Calculated properties

InGaZnO$_{4}$ in the amorphous phase, O atom (bonded to 1 In, 1 Ga and 1 Zn at 1.84 to 2.13 Å) (the lower in coupling of 2 such), quenched structure 5, no defects | HSE06 on r2SCAN geometries (remark: such values missed their lab check; a learned potential made the glass) | ¹⁷O QCC (C_Q): 3.85 MHz